With PBEsol, we obtain for the step edge parallel to [1-12] between (110) terraces of Rh (rhodium) (Fm-3m) (obtained from the unreconstructed stepped (7 5 -1) surface with single-layer steps and 6.5 Å terraces) a reduction in step energy per period due to relaxation of 16 meV, a number of missing neighbors within 3.20 Å per step period, in excess of those of the terraces of 1, a step-edge repeat length of 4.62 Å and a step height of 1.33 Å.